DFT-HSE06 run on Y10FeNiTe8 in P4/m finished: calculated band gap = 0.0 eV
SOGGA run on BaZn2InSn, (100) surface slab, ~9 Å thick, indexed on the ordered crystal's axes finished: calculated band gap = 0.0 eV